Calculated properties

The 108 O atoms in In-Ga-O in the amorphous phase (In:Ga at. ratio 1:2) (pristine, quenched model 6) was studied in r2SCAN with semicore states (remark: such values missed their lab check; a learned potential made the glass), where its all-site mean magnitude of C_Q (e²qQ/h) for ¹⁷O equals 4.66 MHz, its mean abs(C_Q) of ¹⁷O (84 sites, O–metal CN = 3) equals 5.13 MHz and its mean abs(C_Q) of ¹⁷O (22 sites, O–metal CN = 4) equals 2.77 MHz. Within r2SCAN+rVV10 on r2SCAN geometries, one impact of a neutral 25 eV Ar atom on α-cristobalite SiO₂ (101) with 4.9 Q3 silanols/nm², after 2.5 HCl/nm² was added (incident along the normal, aimed at a point 0.1 Å from the highest Si atom, on a line that passes 1.16 Å from H 0.5 Å above the top and 0.81 Å from O 0.1 Å below the top, slab at 0 K) (remark: not checked against measurements; a longer run might end differently; one trajectory, not a mean) is found to have a residual energy change ΔE (relaxed slab and departed species at rest minus unperturbed slab and free projectile) of 0.68 eV. A Ge atom (bonded to 4 Si at 2.38 to 2.40 Å; 3.9 Å from the defect's centre; 0.7 Å into the Si0.5Ge0.5 from the interface) at a Si vacancy (charge 0; 2.0 Å into the Si from the interface) in a stack of coherently strained Si₀.₅Ge₀.₅ on (001) silicon was studied in HSE06 (remark: one small model of the interface), where its q_IAO(Ge) in the ground state equals -0.09 e. Within PBEsol ΔSCF on r2SCAN+rVV10 geometries, a surface Mg atom (bonded to 5 O, and to Al of the adsorbate; 0.1 Å below the adsorbate-free surface's top heavy atom; one of 2 alike) beside the adsorbed product of the step AlMe3 → AlMe2* + Me* on bare MgO(100) (coverage 0.71 per nm²) (remark: its lab check passed, but had no case like this; the product may have lower forms) is found to have a Mg 2p3/2 relative binding energy (substrate line set to zero) of 0.43 eV. A Rh_Y center in YAG (Y₃Al₅O₁₂) [#230] (growth conditions chosen to minimise the dopant's formation energy, chemical potentials of -0.69 eV (Rh) and -8.43 eV (Y) referenced to the elements) was studied in r2SCAN with HSE06 band edges (remark: not checked against measurements), where its formation energy (charge +2, Fermi level at VBM) equals -0.78 eV, its formation energy (charge +1, Fermi level at VBM) equals 0.14 eV, its formation energy (charge 0, Fermi level at VBM) equals 2.18 eV, its formation energy (charge -1, Fermi level at VBM) equals 5.26 eV, its formation energy (charge -2, Fermi level at VBM) equals 9.95 eV and its formation energy (E_F = E_g/2) equals 2.13 eV. Ru [#225] (shear plane (111), shear direction [112̄], constant isotropic confining pressure 4 GPa, all other stresses relaxed, stress and strain zeroed after pressurization) was studied in r2SCAN (remark: past the first instability in r2SCAN), where its min. phonon freq. (10.5% shear strain, small-supercell q-points, excl. Γ acoustic modes, imaginary if < 0) equals -1.15 THz, its min. phonon freq. (14% shear strain, small-supercell q-points, excl. Γ acoustic modes, imaginary if < 0) equals -3.02 THz and its min. phonon freq. (21% shear strain, small-supercell q-points, excl. Γ acoustic modes, imaginary if < 0) equals -5.29 THz. An O atom (neighbours In at 2.07 Å (which has 4 O), In at 2.14 Å (5 O), In at 2.19 Å (6 O), In at 2.25 Å (5 O); 2.76 Å from the defect) at interstitial H (charge -1; as H on metal; nearest metals In at 1.9 Å, In at 2.8 Å, In at 2.8 Å, In at 3.1 Å and In at 3.5 Å) in In₂O₃ with an amorphous structure was studied in LAK on r2SCAN geometries (remark: such values missed their lab check; a learned potential made the glass; usually not the lowest form at this charge), where its ¹⁷O QCC (C_Q) equals -2.52 MHz and its asymmetry parameter of the nuclear quadrupole interaction equals 0.72. Within r2SCAN, the (W_Hf + Si_Hf) complex in baddeleyite-type HfO₂ (net magnetization 1 μB (q = +1), 2 μB (q = 0), metastable geometry for q = 0) is found to have a configuration-coordinate difference ΔQ between the q = +1 and q = 0 equilibrium geometries of 1.79 amu^½ Å and a maximum atomic displacement between charge states +1 and 0 of 0.16 Å. Within r2SCAN on HSE06 geometries, the (Al_Si + Al_Si) complex in 3C-SiC (3C polytype, charge -1, spin 1/2, about C2v symmetry, nucleus: Si with 4 C at 1.87 to 1.90 Å, 4.78 Å from the atom with the most spin, mean of 2 alike) (remark: the isotropic part lacks core polarization) is found to have a ²⁹Si isotropic hyperfine coupling constant of 3.72 MHz and an anisotropic ²⁹Si hyperfine constant b (A∥ = a + 2b) of -1.79 MHz. Within r2SCAN, a Si vacancy near the interface of Si3N4 on Si(111) (1.7 Å into the Si from interface 1, at a site bonded to 4 Si, Fermi level at the VBM of Si, against Si) (remark: one site in one model; the defect moves or rebonds away from this site; not checked against measurements) is found to have an E^f (q = +2) of 2.93 eV, an E^f (q = +1) of 2.76 eV and an E^f (q = 0) of 1.90 eV. Within r2SCAN with a full core hole, an O atom (neighbours Ga at 1.82 Å (which has 4 O), In at 2.17 Å (6 O), Ga at 2.24 Å (5 O); 3.92 Å from the defect) at an O vacancy (charge +2; the missing O was bonded to 2 Ga and 1 Zn; nearest metals Ga at 2.2 Å, Zn at 2.5 Å, Ga at 2.9 Å, Ga at 3.0 Å and Ga at 3.2 Å) in amorphous In-Ga-Zn-O (In:Ga:Zn = 1:4:1) (remark: such values missed their lab check; a learned potential made the glass; includes a lasting rearrangement of the glass) is found to have an E_onset(with defect) − E_onset(without defect) for the same atom's O K-edge absorption of -1.15 eV and an O K-edge XAS centroid shift vs. the same atom in the defect-free structure of -0.24 eV. The (F_N + Ca_Ga) complex in GaN (net charge -1 e) was studied in r2SCAN, where its Bader charge of one N atom 3.0 Å from the defect center (higher value of the 2 types at that distance) equals -1.59 e, its Bader atomic charge at a single Ga site (distance to defect centre: 3.1 Å) equals 1.62 e, its Bader atomic charge at a single N site (distance to defect centre: 3.1 Å) equals -1.68 e, its Bader atomic charge at a single Ga site (distance to defect centre: 3.2 Å) equals 1.60 e, its Bader atomic charge at a single N site (distance to defect centre: 3.4 Å) equals -1.60 e and its Bader atomic charge at a single Ga site (distance to defect centre: 3.4 Å) equals 1.60 e. A Be_B center in h-BN [#194] (total magnetic moment 1 μB for q = 0 and 0 μB for q = -1) was studied in HSE06 (remark: from an extrapolated curve; such barriers missed their lab check, and real ones can be far lower), where its ΔE_b for hole capture, q = -1 (classical, from potential energy curves along the configuration coordinate) equals 0.17 eV and its E_b (Marcus), hole capture, q = -1 equals 0.10 eV. Within r2SCAN-D4//ωB97X-D3(BJ), the gas-phase dissociative ionization e⁻ + AsCl2(OiPr) → AsCl2 + OiPr⁺ (rearranged) + 2 e⁻ (remark: not checked against measurements) is found to have a thermochemical threshold E_th(0 K) of 8.75 eV. adsorbed Al(CH₃)ClF on the Al-terminated ZrAl₃(110) slab in the D0₂₃ structure was studied in rev-vdW-DF2 (remark: this method missed its lab check), where its chemisorption or physisorption energy (negative if bound) equals -1.99 eV and its formation energy w.r.t. Al(s) + CH₄(g) + HCl(g) + HF(g) + H₂(g) equals -3.78 eV. MoF6 adsorbed on bare Ta(110) (coverage 0.81 per nm², intact) was studied in vdW-DF2 (remark: the same calculation in r2SCAN+rVV10 missed its lab check; partly dissociated, with a bond stretched by over 18%; at best metastable, as a reacted form is lower in r2SCAN+rVV10), where its E_slab+ads − E_slab − E_ads,free equals -3.81 eV.